Simulation summary

a free-standing (-101) film of 8 cation layers cut from monoclinic (P21/c) HfO2, with 4 H2O taken up on each face per 35 Å² cell
functional: r2SCAN+rVV10
remark: not checked against measurements
average metal–oxygen bond distance for surface O bonded to 3 cations: 2.09 Å
Bader partial charge averaged over surface oxygen atoms bridging 3 cations: -1.30 e
average bond length d_avg between surface OH and its 1 coordinating cation: 2.14 Å
mean Bader charge of surface μ_1-OH: -0.71 e
average M–OH bond length for surface OH coordinated to 2 cations: 2.23 Å
average net charge from Bader analysis of surface OH attached to 2 metal centers: -0.71 e

unsupported 8-cation-layer (011) slab cleaved from ferroelectric o-Hf0.5Zr0.5O2 (Pca21), polar axis c, Hf and Zr in alternate planes, at +1.5% biaxial strain, bare, faces named by its polarization as cut
functional: r2SCAN+rVV10
remark: not checked against measurements; the film left that phase as it relaxed, and what it became depends on the search
mean bond distance from O to its 3 nearest-neighbor cations at the surface the polarization points away from: 2.16 Å
mean atoms-in-molecules (AIM) charge per O atom bonded to 3 cations at the negative (P−) polar face: -1.32 e